{"formula": "gaseous Mo(EtCp)(CO)(NO)⁻", "case": "anion of: carbonyl(ethylcyclopentadienyl)(nitrosyl)molybdenum", "xc": "ωB97M-V//ωB97X-D3(BJ)", "spin multiplicity of the lowest electronic state": 2}